Simulation summary

MoSe2, sheet | rev-vdW-DF2 | VBM depth below vacuum: 5.54 eV
In2S3, 2D form | HSEsol | VBM depth below vacuum: 7.53 eV